First-principles data

## a free-standing (-111) film of 6 cation layers cut from monoclinic (P21/c) Hf0.5Zr0.5O2, Hf and Zr in alternate planes, bare, doped with 1 Ge for Hf per 44 Å² cell, dopants in the second cation layer
PBEsol on r2SCAN+rVV10 geometries results
remark: the same calculation in r2SCAN+rVV10 missed its lab check
segregation energy from the film's middle (negative if favorable): -0.032 eV per Ge

## reaction [Zn(H₂O)₆]²⁺ + C₂H₄N₄ ⇌ [Zn(C₂H₄N₄)(H₂O)₅]²⁺ + H₂O in aqueous solution, ligand, in any protonation state: 3-amino-1,2,4-triazole
ωB97M-V/C-PCM//B3LYP-D4 with no outer waters results
remark: the same calculation in ωB97M-V/SMD missed its lab check
log10 of the association constant at 25 °C: 3.0

## monoclinic HfO2 (space group P21/c), interstitial Fe, charge +3, 3 unpaired electrons
HSE06 results
distance between Fe and its 2 nearest O neighbours: 1.81 Å
Fe–O bond-stretching stiffness for each of the 2 O atoms closest to Fe: 13.5 eV/Å²
interatomic distance r(Fe–O) to the 3rd through 4th closest O atoms: 1.85 Å
radial force constant per pair for the 3rd to 4th shortest Fe–O distances: 12.7 eV/Å²
distance between Fe and its 2 nearest Hf neighbours: 2.57 Å
Fe–Hf bond-stretching stiffness for each of the 2 Hf atoms closest to Fe: 9.2 eV/Å²

## α-cristobalite SiO₂ (101) with silanol number α_OH = 4.9 nm⁻² (single silanols), Hf atom (in C6H20Hf2N3O3; bonded to 2 O and 3 N) of the adsorbed product of the step Hf-O-H* + Hf(NMe2)4 → Hf-O-Hf(NMe2)3* + HNMe2 (earlier: HfCl4 binds at O-H and loses Cl as HCl, then H2O replaces the grafted group's Cl with OH, releasing HCl (three times)), adsorbed at a surface density of 0.61 × 10¹⁴ per cm²
r2SCAN ΔSCF on r2SCAN+rVV10 geometries results
remark: its lab check passed, but had no case like this; its calibration, in a metal, may not carry over; the product may have lower forms; less sure for a transition metal in a compound
Hf 4f7/2 binding energy (referenced to the vacuum level of the adsorbate-free surface, calibrated to one measured line): 20.74 eV

## gaseous Mn(CO)2, name: dicarbonylmanganese
ωB97M-V//ωB97X-D3(BJ) results
remark: unsure, as CCSD(T) disagrees
adiabatic ionization energy: 6.16 eV

## the second transition state in the aqueous cleavage of the Hf-O bond of Hf(OH)3-OHf(OH)3 (a cluster model of HfO2) by F⁻, 3 further explicit waters, etchant at 1 mol/L, a path on which the metal first binds the new group; at this point: Hf-O breaks
B3LYP-D4/C-PCM results
Hf–O distance to the leaving group: 3.133 Å
imaginary frequency (absolute value): 97 cm^-1

## gas-phase dissociative electron attachment e⁻ + TaCl4(acac) → TaCl3(acac)⁻ + Cl, acac: acetylacetonato
B2GP-PLYP-D3(BJ)//ωB97X-D3(BJ) results
remark: not checked against measurements
thermochemical threshold E_th(0 K): 2.36 eV

## low-density a-InGaZnO₄ model with ρ = 4.75 g·cm⁻³, Zn atom (neighbours O at 1.93, 1.94 and 2.02 Å; H at 1.78 and 1.80 Å; nearest metal Zn at 2.83 Å; 1.78 Å from the defect) at an O vacancy holding two H (charge +1; as two H on metals; the missing O was bonded to 1 In and 3 Zn; nearest metals Zn at 1.8 Å, In at 2.0 Å, Zn at 2.1 Å, Zn at 3.0 Å and Zn at 3.1 Å)
LAK on r2SCAN geometries results
remark: a learned potential made the glass; the structure isn't a minimum in HSE06; this form is never the stable one in HSE06
atomic s spin population ρ_s in the PAW sphere: -0.013 electrons
α minus β p-electron population in the atom's PAW sphere: -0.007 electrons
n_d↑ − n_d↓ in the atom's PAW sphere: 0.083 electrons

## oxygen vacancy near the a-SiO₂/a-InGaZnO₄ interface (model 2), 3.2 Å into the amorphous InGaZnO4 from interface 1, total charge +1, reaction: H in the O vacancy → the vacancy + H on a nearby anion
r2SCAN + transition-state theory with a kT/h prefactor results
remark: one path at one site in one model; not checked against measurements
log10(k_f/s⁻¹) with zero-point energy correction at 125 °C: -3.8
log10(k_f/s⁻¹) with zero-point energy correction at 400 °C: 3.3
common logarithm of the zero-point-corrected back-reaction rate in s⁻¹ at 125 °C: 9.0
common logarithm of the zero-point-corrected back-reaction rate in s⁻¹ at 400 °C: 10.8

## Si(001)-(2×1):H with rebonded SB steps, reaction Si3H8(g) + H* → Si2H5* + SiH4(g) (exchange with a surface group; the molecule's Si atom gives one of its own H atoms to the leaving group, and takes the surface's) at a surface Si atom that is rebonded to a step, A = 4.73 nm² per surface cell
ωB97M-V//r2SCAN+rVV10 results
remark: not checked against measurements
transition-state energy relative to the adsorbed state: 1.75 eV
relative energy of the transition state (zero = separated reactants): 1.16 eV
reverse activation energy from the adsorbed products: 1.98 eV
E_a,overall incl. desorption (largest energy increase from any state to a later one): 1.75 eV

## formation of adsorbed Cp and SiI₂ from adsorbed cyclo[CH(SiI₂)CHCHCHCH] on silicon-terminated C49-TiSi₂(021) (axis convention a < c < b)
rev-vdW-DF2 results
remark: this method missed its lab check
reaction barrier measured from the adsorbed reactant: 1.29 eV

## amorphous In-Ga-Zn oxide (In:Ga:Zn = 4:1:1), O atom (bonded to 4 In; 3.58 Å from the defect) at an O vacancy holding one H (charge -1; as H on metal; the missing O was bonded to 2 In, 1 Ga and 1 Zn; nearest metals Zn at 1.8 Å, In at 1.8 Å, Zn at 2.5 Å, In at 2.7 Å and In at 3.5 Å)
LAK on r2SCAN geometries results
remark: such values missed their lab check; a learned potential made the glass; it may ionize in a larger cell; metals trap two of the electrons, and in HSE06 such forms are almost never as stable as charge +1
¹⁷O quadrupolar coupling constant C_Q: 2.13 MHz